Simulation summary

At the transition-state theory on rev-vdW-DF2//r2SCAN+rVV10 level, the etch step (*NH)3SiF + HF(g) + HF(g) → (*NH)2SiF2 + *NH2 + HF(g) (HF breaking the Si-N back bond, with a second HF as the proton's relay; NH in place of three of the site's O neighbours) on α-cristobalite SiO2(101) with 4.9 single silanols per nm² (1.63 nm² cell) (remark: r2SCAN+rVV10 missed its lab check on barriers; a higher saddle may lie on the way; the products lie above the transition state; the saddle covers only a later part of the step; this method's largest rise lies between other states) shows a log10 of the surface reaction rate constant in s⁻¹ at 25 °C, from the adsorbed state of 4.5, a log10 of the surface reaction rate constant in s⁻¹ at 250 °C, from the adsorbed state of 7.9 and a log10 of the surface reaction rate constant in s⁻¹ at 600 °C, from the adsorbed state of 9.7.
At the r2SCAN+rVV10 level, the etch step *HfF4 + HCl(g) → *HfF4-Cl + H (on 1 O), where Cl is shared with Hf (HCl splitting its H-Cl bond) on am-HfO2 with 6.7 F per nm² of surface (at a site where one Hf atom starts bonded to O at 1.96, O at 2.03, O at 2.03, F at 2.16, F at 2.18, F at 2.25, F at 2.43 Å, 1.19 nm² cell) (remark: not checked against measurements; a barrierless path may exist; a higher saddle may lie on the way; one patch of a glass that a learned potential made; one site of one small amorphous model; the saddle covers only a later part of the step; the saddle may be that of another motion; the surface is metastable, as it has a lower form) shows an activation barrier from the start of the path of 0.44 eV and a transition state energy with respect to the separated reactants of -0.62 eV.